Computed values

According to DLPNO-CCSD(T)/CBS//B3LYP-D4 plus ωB97M-V/SMD solvation, the B-O hydrolysis step in the dissolution of borosilicate glass by liquid water (cluster model BF2-OSi(OH)3) (pure water, 3 explicit water molecules added, via the associative pathway) (remark: this method missed its lab check; no saddle was found, so a constrained structure stands in for it; in ωB97M-V/SMD it lies below a neighboring minimum, so is no barrier from that side) has a Gibbs free energy of the first transition state (B-O bond formation) relative to the separated reactants at 25 °C of 10.2 kJ mol⁻¹.

According to HSE06 ΔSCF on r2SCAN+rVV10 geometries, a Hf atom (in C6H18HfN3; bonded to 3 N, and to 2 O of the surface) of the adsorbed product of the step O-H* + Hf(NMe2)4 → O-Hf(NMe2)3* + HNMe2 on hydroxylated wz-ZnO(0001) (5.6 μ-OH nm⁻²) (surface concentration Γ = 0.92 nm⁻²) (remark: its lab check passed, but had no case like this; the slab has an unscreened polarization field; the slab's own field lowers the top's lines by roughly 0.2 eV against the substrate's; its calibration, in a metal, may not carry over; the product may have lower forms; less sure for a transition metal in a compound) has a Hf 4f7/2 binding energy (referenced to the vacuum level of the adsorbate-free surface, calibrated to one measured line) of 18.47 eV.

At the rev-vdW-DF2//r2SCAN+rVV10 level, the reaction Ge2H6(g) + Cl* → GeH3* + GeH3Cl(g) (exchange with a surface group; the two bonds swap partners) at a surface Si atom on Cl/Si(001)-(2×1) (surface cell area 2.36 nm²) (remark: not checked against measurements) shows an activation energy from the adsorbed state of 2.22 eV and a ΔE_TS with reactants at infinite separation as reference of 2.01 eV.

At the DD-RSH-CAM level, Ta in an interstitial position in C40 MoSi2 (remark: a lower state may be missing; the guest may have taken a host atom's site; a further charge may be stable; this method missed its lab check) shows a highest stable charge q of 1 e and a lower end of the stable charge-state range of -1 e.

At the ωB97M-V//ωB97X-D3(BJ) level, gaseous SiF3(NCO) (name: trifluoro(isocyanato)silane) shows a weight of N-centered 2p orbitals in the vertical-ionization hole orbital of 57 %, a weight of O-centered 2p orbitals in the vertical-ionization hole orbital of 35 %, a weight of F-centered 2p orbitals in the vertical-ionization hole orbital of 5 % and a r_rms of the orbital vacated on vertical ionisation of 1.6 Å.

According to r2SCAN+rVV10//rev-vdW-DF2, the (10-10) surface of Pd2Si (P-62m) (outer planes as cut: Pd/Pd/Si/Pd at depths of 0.0/1.2/1.5/1.9 Å) (remark: not checked against measurements) has a specific surface energy (at mid-range chemical potentials) of 2.1 J m-2.

According to r2SCAN on r2SCAN+rVV10 geometries, an O atom (in CHO2; bonded to C, and to Al of the surface; one of 2 alike) of reacted HCOOH (split into CHO2 (on Al) and H (on N)) on clean AlN(10-10) (surface concentration Γ = 1.08 nm⁻²) (remark: other products may be lower) has a Bader charge on O in the ground state of -1.33 e and an initial-state ΔBE(O 1s) range across like atoms (max − min) of 0.06 eV.

According to HSE, a Zn atom (bonded to 3 O at 1.90 to 1.95 Å; 3.5 Å into the amorphous InGaZnO4 from the interface) in a stack of amorphous SiO2 on amorphous InGaZnO4 (remark: one small model of the interface) has a ground-state IAO charge of Zn of 1.51 e.

According to RPBE on rescaled PBEsol geometries, CoAl (Pm-3m) (remark: not checked against measurements) has a bulk ballistic conductance per unit area along [011] at 300 K of 0.419 ×10¹⁵ S/m².

According to HSE06 + Boltzmann transport with a constant mean free path, NiSbSe (P213) (r2SCAN lattice parameters and atomic positions) (remark: the same calculation in r2SCAN missed its lab check; the mean Hall coefficient's sign depends on the scattering that is assumed) has an ordinary low-field Hall coefficient R_H at 295 K (negative for electrons) of 4.55 ×10⁻¹⁰ m³/C.

At the HSE06 ΔSCF on r2SCAN geometries level, a defect pair of F replacing N and F in an interstitial position in GaN (charge +1, atom: F with 2 Ga at 1.92 to 1.93 Å and 1 F at 2.13 Å, part of the defect) (remark: such values missed their lab check, which had only other elements) shows a F 1s core-level binding energy shift relative to substitutional F on the N site in charge state +2 of -1.49 eV.

According to r2SCAN + T-matrix and Boltzmann transport, Al replacing Hf in monoclinic HfO2 (charge state +1, free-carrier scattering neglected, directionally averaged) (remark: this method missed its lab check on dopants that give free carriers; the defect's scattering is probably a little low; the host's anharmonic force constants fit less well than usual) has a lattice heat conductivity for 1 × 10¹⁷ defects per cubic centimetre at 300 K of 13.0 W/mK, a lattice thermal conductivity at 300 K for a defect concentration of 1 × 10¹⁸ cm⁻³ of 13.0 W/mK, a phononic thermal conductivity at 300 K with 1 × 10¹⁹ defects per cubic centimetre of 12.3 W/mK, a κ_L at 300 K with 1 × 10²⁰ defects/cm³ of 9.21 W/mK and a lattice thermal conductivity at 300 K for a defect concentration of 1 × 10²¹ cm⁻³ of 4.32 W/mK.

At the r2SCAN+rVV10 level, aluminum (100) surface, bare before adsorption, with 6.3 × 10¹⁴ O atoms/cm² adsorbed (surface unit cell of 1.27 nm²) (remark: a rebuilt layer, which a real surface needn't reach) shows a ⟨q_Bader⟩, added O, CN_Al = 3 of -1.80 e and a d_O-Al (avg.), added O bound to 3 Al of 1.867 Å.

According to PBE0-D3(BJ)//ωB97X-D3(BJ), the appearance of F⁺ from gaseous CHF2O under electron impact (co-products: HCOF + 2 e⁻) (parent molecule: difluoromethoxy radical) (remark: not checked against measurements) has a reaction threshold energy from thermochemistry at 0 K of 18.68 eV.

According to DFT-LDA, polar orthorhombic (Pca21) ZrO2 with Nb on 12.5% of the cation sites and compensating vacancies on 3.12% of the cation sites (stress-free, one quasi-random Zr27Nb4O64 cell, single domain, axis 1 the long one and 3 along the polarization as counted from fluorite) (remark: not checked against measurements) has an elastic constant C11 of 367 GPa, an elastic constant C22 of 356 GPa, an elastic constant C33 of 340 GPa, an elastic constant C23 of 121 GPa, an elastic constant C13 of 113 GPa and an elastic constant C12 of 150 GPa.

At the ωB97M-V//ωB97X-D3(BJ) level, the AsH3⁺ + B dissociation channel of gaseous B(AsH3)⁺ (remark: not checked against measurements) shows a dissociation energy at 0 K of 3.27 eV.